DFT results

r2SCAN+U+rVV10 run on CsSrCu2Cl6 (P-1) finished: formation energy = -1.66 eV/atom
r2SCAN+rVV10 run on ZnIn2Se4 (P-42m, #111) finished: formation energy = -0.73 eV/atom
DFT (r2SCAN) run on Ca2TiIr3Ge4 (P-4m2, #115) finished: formation energy = -0.66 eV/atom
DFT (r2SCAN) run on La2Rh4Bi3Sb (P-4m2) finished: formation energy = -0.67 eV/atom
r2SCAN+rVV10 run on ErPSe4 (P-1, #2) finished: formation energy = -0.98 eV/atom
r2SCAN+rVV10 run on ScI2 (P63mc) finished: formation energy = -1.28 eV/atom
DFT (r2SCAN) run on Fr2TlInF6 (Fm-3m) finished: formation energy = -2.75 eV/atom
DFT (r2SCAN) run on SrNbSi2O7 (C2, #5) finished: formation energy = -3.02 eV/atom